| Compound | System | Theory | Remark | Result |
|---|---|---|---|---|
| amorphous Ga-Zn-O with Ga:Zn = 1:5 | Zn atom (bonded to 4 O; 3.14 Å from the defect) at an O vacancy with one H 2.3 Å away (charge -1; as H on metal; the missing O was bonded to 1 Ga and 3 Zn; the metals nearest to the vacant site are Zn at 1.3 Å, Ga at 1.5 Å, Zn at 2.0 Å, Zn at 2.4 Å and Zn at 3.5 Å) | HSE06 on r²SCAN geometries | such values missed their lab check; a learned potential made the glass; metals trap two of the electrons, and in HSE06 such forms are almost never as stable as charge +1 | zinc-67 quadrupolar coupling C_Q 32.0 MHz |
| amorphous Ga-Zn-O with Ga:Zn = 1:2 | Zn atom (bonded to 4 O at 1.91 to 2.20 Å), no defects, quench #3 | DFT-r2SCAN | such values missed their lab check; a learned potential made the glass | zinc-67 quadrupolar coupling C_Q 21.2 MHz; electric field gradient asymmetry parameter 0.75 |
| amorphous In-Zn-O with In:Zn = 1:2 | Zn atom (bonded to 4 O; 2.81 Å from the defect) at an O vacancy holding two H (charge +2; as one H on metal and a hydroxyl; the missing O was bonded to 2 In and 1 Zn; nearest metals Zn at 1.9 Å, In at 2.0 Å, In at 2.0 Å, In at 3.2 Å and Zn at 3.9 Å) | DFT-r2SCAN | such values missed their lab check; a learned potential made the glass | zinc-67 quadrupolar coupling C_Q 24.5 MHz; electric field gradient asymmetry parameter 0.61 |
| amorphous In-Zn-O with In:Zn = 1:5 | Zn atom (bonded to 4 O; to 5 O without the defect; 2.57 Å from the defect) at an O vacancy (charge +2; the missing O was bonded to 4 Zn; nearest metals Zn at 2.2 Å, Zn at 2.2 Å, Zn at 2.3 Å, Zn at 2.6 Å and In at 2.9 Å) | LAK on r²SCAN geometries | such values missed their lab check; a learned potential made the glass | zinc-67 quadrupolar coupling C_Q 19.5 MHz |
| amorphous Ga-Zn-O with Ga:Zn = 1:1 | Zn atom (bonded to 5 O; to 4 O without the defect; 3.85 Å from the defect) at interstitial H (charge -1; as a hydroxyl; nearest metals Ga at 2.4 Å, Ga at 2.6 Å, Zn at 2.7 Å, Ga at 2.8 Å and Ga at 2.8 Å) | HSE06 on r²SCAN geometries | such values missed their lab check; a learned potential made the glass; metals trap two of the electrons | zinc-67 quadrupolar coupling C_Q 28.6 MHz |